First-principles data

formula  space group  functional  net magnetization [μB/atom]
L11 CuNi  R-3m, no. 166  revPBE  0.1
RuAg2LuO4  C2/m, no. 12  DFT-PBE  0.1